Calculated properties

[ωB97M-V//ωB97X-D3(BJ)] the gas-phase dissociation InMe2(iBu)⁻ → InMe2 + iBu⁻ (remark: not checked against measurements): dissociation energy at 0 K = 2.82 eV